rock-salt calcia, at p = 12 GPa; DFT (r2SCAN); lattice constant a 4.660 Å; density 3.680 g/cm³; mean distance to the nearest neighbour 2.330 Å; shortest distance from Ca to its first shell of neighbours 2.330 Å; longest distance from Ca to its first shell of neighbours 2.330 Å; change in volume -8.174 % [experiment: CaO (lime, cubic, Fm-3m) at ambient pressure: density 3.32 g/cm³; CaO (rock salt, Fm-3m) at ambient pressure: a = 4.811 Å (single crystal, 297 K, X-ray diffraction)]